First-principles data

Q: What does r2SCAN give for trigonal LaHfSbO6 (P312)?
A: The shear modulus of elasticity is 57 GPa and the Young's modulus E is 151 GPa.

Q: What does Eliashberg theory (on r2SCAN's linear response, with PBEsol's spin-orbit correction) give for rhombohedral LiSb2Te4 (R-3m)?
A: The γ (r2SCAN, with SOC correction if any) is 9.24 mJ/(mol K²), the anisotropic Eliashberg T_c (r2SCAN, with any spin-orbit correction) is 0.3 K, the λ_e-ph is 0.42, the T_c (isotropic Migdal–Eliashberg) is 0.2 K, the r2SCAN London penetration depth λ_L in the clean limit, including any SOC correction is 89 nm and the ξ_0 (clean limit, r2SCAN + any SOC correction) is 2091 nm.